freestanding rutile-type TiO2 (P42/mnm) nanosheet with (110) faces and a thickness of 6 cation layers, 2×1 cell, bare, doped with 1 N for O and 1 F for O per 38 Å² cell, dopants in the outermost cation layer by r2SCAN on r2SCAN+rVV10 geometries (remark: not checked against measurements) → solution energy (taking up HF and NH3 and giving off H2O) 1.151 eV per N, change on doping in the vacuum-level step (face near the dopants minus far face) -0.29 eV
a free-standing (-111) film of 6 cation layers cut from monoclinic (P21/c) HfO2, with 2 H2O taken up on each face, doped with 2 N for O and 1 O vacancy per 44 Å² cell, dopants in the outermost cation layer by r2SCAN+rVV10 (remark: not checked against measurements) → solution energy (taking up NH3 and giving off H2O) 1.209 eV per N